Computed values

(10-10) surface of α-quartz SiO<sub>2</sub> bearing 7.6 vicinal silanols per nm², band of the O-H stretch of hydrogen-bonded OH bonded to Si (the lower in wavenumber of 2 such; one mode per cell) at the reacting site after the step O-H* + HfCl4 → O-HfCl3* + HCl, 1.3 nm² cell by r2SCAN+rVV10 (remark: such values missed their lab check in r2SCAN+rVV10; the product may have lower forms) → wave number (harmonic) 3477 cm-1, harmonic wavenumber ν̃ of the deuterated analogue (D instead of H) 2533 cm-1